Calculated properties

interstitial O at the Σ5 (210)[001] symmetric tilt grain boundary in diamond-cubic Si, most stable site, charge 0, one solute atom per 0.99 nm²; DFT-r2SCAN; shortest O-Si distance from the solute 1.65 Å; Voronoi volume of the O solute 19.5 Å³